Calculated properties

HSE predicts that the In-H pair (In_Hf–H_i) in m-HfO2 (charge +1, spin 1/2, about C1 symmetry, nucleus: O with 3 Hf at 2.17 to 2.27 Å and 1 In at 2.19 Å, 2.61 Å from the atom with the most spin) has a principal component of A(¹⁷O) with the smallest absolute value of 2.15 MHz, an intermediate-magnitude principal value of the ¹⁷O hyperfine tensor of 2.53 MHz, a largest-magnitude principal value of the ¹⁷O hyperfine tensor of -10.3 MHz and a core contribution to the ¹⁷O Fermi contact term of 3.44 MHz.